the reaction CHCHCHC* → CHCHC* + CH* on Rh(111)
functional: harmonic transition-state theory on r2SCAN+rVV10//rev-vdW-DF2
remark: the same calculation in rev-vdW-DF2 missed its lab check on barriers; the slab's lower magnetic state isn't used
log10(kf/s⁻¹) at 200 °C: 3.2
log10(kf/s⁻¹) at 300 °C: 4.9
log10(kf/s⁻¹) at 400 °C: 6.1
log10 of the backward rate constant in site⁻¹ s⁻¹ at 300 °C and unit coverages: 3.6

conversion of surface-bound cyclo[C(CH2CH2)CHCHCHCHCH] to cyclo[C(CHCH2)CHCHCHCHCH] by O adatoms, with OH* as co-product, on Ru(10-15)
functional: harmonic transition-state theory on r2SCAN+rVV10//rev-vdW-DF2
remark: the same calculation in rev-vdW-DF2 missed its lab check on barriers; a lower path, on which other bonds change too, may exist
log10 of the forward rate constant in s⁻¹ at 200 °C, per site at unit coverages: -1.6
log10 of the forward rate constant in s⁻¹ at 300 °C, per site at unit coverages: 0.9
log10 of the forward rate constant in s⁻¹ at 400 °C, per site at unit coverages: 2.7
log10 of the backward rate constant in site⁻¹ s⁻¹ at 300 °C and unit coverages: -3.2

the reaction MoBr* + H* → Mo* + HBr* on Mo(110)
functional: harmonic transition-state theory on RPBE//rev-vdW-DF2
remark: only an estimate, as no saddle converged
log10 of the forward rate constant in s⁻¹ at 200 °C, per site at unit coverages: -10.3
log10 of the forward rate constant in s⁻¹ at 300 °C, per site at unit coverages: -6.0
log10 of the forward rate constant in s⁻¹ at 400 °C, per site at unit coverages: -3.0

reaction of adsorbed SiCl with adsorbed H to form adsorbed HCl and adsorbed Si on iridium (111)
functional: harmonic transition-state theory on rev-vdW-DF2
remark: this method missed its lab check on barriers
log10 of the forward rate constant in s⁻¹ at 200 °C, per site at unit coverages: -5.5
log10 of the forward rate constant in s⁻¹ at 300 °C, per site at unit coverages: -2.3
log10 of the forward rate constant in s⁻¹ at 400 °C, per site at unit coverages: 0.0
log10 of the backward rate constant in site⁻¹ s⁻¹ at 300 °C and unit coverages: 11.1